A nearest-neighbor Be_Ga–Si_Ga pair in gallium mononitride (GaN) was studied in HSE (remark: shallow levels aren't counted), where its only stable charge equals 0 e.

Within r²SCAN, a (210)-oriented surface of HfCuSi (Pnma) (top layer Si, then Hf) is found to have a work function of 4.33 eV.

Sr on Hf's site next to W on Hf's site in monoclinic HfO2 (P21/c) was studied in HSE (remark: the host may rearrange around Sr_Hf–W_Hf(+2)), where its metastable transition level above valence band (+2/+1) equals 0.85 eV and its metastable transition level below conduction band (+2/+1) equals 4.83 eV.

Within r2SCAN with HSE06 band edges, N_O in tetragonal dysprosium orthoniobate (at the chemical potential limit most favorable to the defect) (remark: further charges may be stable) is found to have a formation energy with Fermi level at valence band top (charge +3) of -2.63 eV, a formation energy with Fermi level at valence band top (charge +2) of -0.98 eV, a formation energy with Fermi level at valence band top (charge +1) of 0.81 eV, a formation energy with Fermi level at valence band top (charge 0) of 2.68 eV and a formation energy with Fermi level at valence band top (charge -1) of 4.56 eV.